First-principles data

According to LAK with a full core hole on r2SCAN geometries, the O atom (of those within 4 Å) whose 1s level changes most at an O vacancy (charge 0) in amorphous Ga-Zn oxide (Ga:Zn = 1:2) (remark: such values missed their lab check; a learned potential made the glass; some sites include a lasting rearrangement of the glass) has a mean O K-edge XAS centroid shift over 28 sites, relative to the same atom in the defect-free structure of 0.00 eV, a shift in the center of gravity of the O K-edge absorption spectrum relative to the same atom in the defect-free structure, lowest value among 28 sites of -0.36 eV, an O K-edge absorption centroid shift relative to the same atom without the defect, maximum over 28 sites of 0.41 eV, an O K-edge XAS centroid shift std. dev. (1σ, 28 sites) of 0.16 eV, a mean O K-edge XAS centroid shift for the 6 sites bonded to 2 Ga and 1 Zn, relative to the same atom in the defect-free structure of -0.03 eV and a mean O K-edge XAS centroid shift for the 5 sites bonded to 1 Ga and 2 Zn, relative to the same atom in the defect-free structure of 0.14 eV.